diamond (carbon), Al at a substitutional site paired with Be at a substitutional site (Al_C–Be_C), net charge -1 e
functional: DFT (r2SCAN)
remark: such values missed their lab check; one k-point can split like atoms by about 0.3 eV
initial-state C 1s core-level binding-energy shift relative to the perfect crystal, averaged over 3 atoms 1.7 Å from the defect center: -1.99 eV
initial-state C 1s core-level binding-energy shift relative to the perfect crystal, averaged over 3 atoms 2.5 Å from the defect center: -3.20 eV
initial-state C 1s core-level binding-energy shift relative to the perfect crystal, averaged over 3 atoms 2.7 Å from the defect center: 0.01 eV
initial-state C 1s core-level binding-energy shift relative to the perfect crystal, averaged over 4 atoms 2.9 Å from the defect center: -1.03 eV
initial-state C 1s core-level binding-energy shift relative to the perfect crystal, averaged over 3 atoms 3.1 Å from the defect center: -0.08 eV